Simulation summary

formula; space group; case; functional; remark; result; lab value
titanium tantalum antimonide TiTa2Sb; No. 40; -; PET-OMat-S (machine-learned potential); -; "G_VRH 55.87 GPa; Hill Young's modulus E_H 149.3 GPa; Poisson's ratio ν_H in the Hill approximation 0.336; longitudinal sound velocity v_l (polycrystalline) 4.353 km/s; transverse acoustic velocity v_T in polycrystalline form 2.162 km/s; Debye temperature (elastic) 273.3 K"; -
Ga3AlBP5; No. 44; -; HISS; -; calculated E_g (direct) 1.788 eV; -
rhodium zinc boride Rh2ZnB2; No. 139; -; DFT (PBEsol); -; calculated E_g 0.00 eV; -
silver actinium lead selenide AgAcPb2Se4; No. 139; -; SevenNet-l3i5 (machine-learned potential); -; "second-order elastic constant C44 12.49 GPa; Poisson's ratio ν_H in the Hill approximation 0.308; longitudinal sound velocity v_l (polycrystalline) 2.960 km/s; transverse acoustic velocity v_T in polycrystalline form 1.560 km/s; Debye temperature (elastic) 168.4 K"; -
Mn-Co compound MnCo; No. 51; -; HSEsol; -; "density of states N(E) averaged over approximately E_F ± 0.2 eV 0.416 states/eV per atom; mean Fermi velocity ⟨v_F⟩ 5.838 10⁵ m/s"; -
Cu2InAlSe4; I-42m; -; PET-OMat-S (machine-learned potential); -; formation enthalpy -0.53 eV atom⁻¹; -
KO; P-6m2; -; DFT (r2SCAN); -; lowest q = 0 optical phonon frequency ν_opt (minus sign if imaginary) 107.8 cm^-1; -
yttrium hafnium platinum germanide YHfPt4Ge2; No. 187; -; DFT (r2SCAN); -; "e-ph resistivity at 300 K (I ∥ ab) 10.57 uOhm cm; c-axis electron-phonon resistivity at 300 K 182.1 uOhm cm; e-ph coupling constant 0.204; conduction-electron mean free path at 300 K 16.97 nm"; -
AsNO; No. 81; lattice parameters set to PNO values; DFT (PBEsol); doubtful: two programs disagree under PBEsol; calculated E_g 1.70 eV; -
Ag-Co-Sn compound AgCo4Sn; No. 216; -; DFT (PBEsol); -; "density of states N(E) averaged over approximately E_F ± 0.2 eV 1.422 states/eV per atom; spin polarization P close to the Fermi level -69.00 %; G_VRH 33.31 GPa; Hill Young's modulus E_H 93.68 GPa; second-order elastic constant C11 201.1 GPa; second-order elastic constant C12 148.5 GPa"; -
La-Ag-Zn compound LaAg3Zn2; No. 191; -; DFT (r2SCAN); -; ρ_0 × λ (∥ c) 8.452 10⁻¹⁶ Ω m²; -
Ag2SnSeTe2; No. 36; -; hybrid DFT (HSE06); -; effective mass of electrons 0.08 mₑ; -
Na2TlSbSe4; I-42m; -; r²SCAN-L; doubtful; effective mass of electrons 3.27 mₑ; -
Sn2S3Se; No. 44; -; DFT (r2SCAN); -; formation enthalpy -0.49 eV atom⁻¹; -
thorium thallium indium fluoride ThTlInF6; No. 174; ε_biax = +3% in the (0001) plane; hybrid DFT (HSE06); without LO-TO splitting; highest Γ-point phonon frequency 431 cm^-1; -
W2MoCr; Fm-3m; -; PET-OMAD-S (machine-learned potential); -; "longitudinal sound velocity v_l (polycrystalline) 5.285 km/s; transverse acoustic velocity v_T in polycrystalline form 2.646 km/s; Debye temperature (elastic) 362.1 K"; -
titanium oxide TiO2; No. 31; lattice parameters set to HfO2 values; DFT (PBEsol); -; "mean clamped-ion dielectric constant 8.136; orientationally averaged refractive index in the long-wavelength limit 2.852"; "unstrained TiO2 (anatase, I41/amd): refractive index 2.55 (in air); unstrained TiO2 (rutile, P42/mnm): electronic permittivity 7.3 (square of refractive index)"
In2Al3P5; Imm2; on the lattice of In2Al3As5; hybrid DFT (HSE06); -; calculated E_g 2.07 eV; -
Si6CSn2Ge3; C2; -; hybrid DFT (HSE06); -; calculated E_g 0.49 eV; -
Mg3STe2; No. 44; -; PET-OMAD-S (machine-learned potential); -; lowest q = 0 optical phonon frequency ν_opt (minus sign if imaginary) 48.74 cm^-1; -
Pt2Pd3; I4/mmm; +1% biaxial strain in the (110) plane; DFT (PBEsol); without LO-TO splitting; highest Γ-point phonon frequency 208 cm^-1; -
cesium lithium thallium chloride Cs2LiTlCl6; No. 225; ε_biax = +0.5% in the (001) plane; hybrid DFT (HSE06); -; calculated E_g (direct) 2.835 eV; -
iron nickel boride Fe2NiB2; No. 10; -; PBEsol+DMFT; -; calculated E_g 0.00 eV; -
indium gallium selenide InGaSe2; No. 8; -; rev-vdW-DF2; -; "unit cell dimension a 11.21 Å; lattice parameter b 3.967 Å; lattice parameter c 4.823 Å; mass density 5.631 g/cc; average nearest-neighbor distance 2.545 Å; β (conventional cell) 109.7 deg"; -
Sc-Mg-Ag compound Sc3MgAg2; No. 123; -; PET-MAD-S 1.6 (machine-learned potential); -; "G_VRH 30.13 GPa; Hill Young's modulus E_H 78.04 GPa; second-order elastic constant C11 88.27 GPa; second-order elastic constant C12 56.23 GPa; second-order elastic constant C13 51.22 GPa; second-order elastic constant C33 79.49 GPa"; -
BeSn2ZnTe4; C2/m; -; DFT (r2SCAN); -; lowest q = 0 optical phonon frequency ν_opt (minus sign if imaginary) -173.6 cm^-1; -
CdHgZn2Se4; P3m1; -; PET-OMAD-S+D3(BJ) (machine-learned potential); -; "second-order elastic constant C44 15.73 GPa; Poisson's ratio ν_H in the Hill approximation 0.364; longitudinal sound velocity v_l (polycrystalline) 3.604 km/s; transverse acoustic velocity v_T in polycrystalline form 1.668 km/s; Debye temperature (elastic) 192.6 K"; -
Hf2SnN; R-3m; -; rSCAN; -; "density of states N(E) averaged over approximately E_F ± 0.2 eV 0.494 states/eV per atom; mean Fermi velocity ⟨v_F⟩ 5.950 10⁵ m/s"; -
ZrS2; R-3m; +1% biaxial strain in the (0001) plane; HSE06+D3(BJ); -; calculated E_g 1.49 eV; unstrained ZrS2 (phase not stated): band gap 1.7 eV (bulk)
InHBr; No. 71; -; DFT (PBEsol); -; "mass density 4.156 g/cc; average nearest-neighbor distance 2.238 Å; unit cell dimension a 4.333 Å; lattice parameter b 4.705 Å; ⟨d⟩ from the In site to its 9 NNs 3.185 Å"; -
Na2YSbTe4; P2/m; -; r²SCAN+D3(BJ)-ATM; -; calculated E_g (direct) 1.475 eV; -
cadmium mercury zinc telluride Cd2HgZnTe4; No. 156; +6.75% [0001]/[11-20] shear strain; DFT (PBEsol); -; lowest q = 0 optical phonon frequency ν_opt (minus sign if imaginary) 19.20 cm^-1; -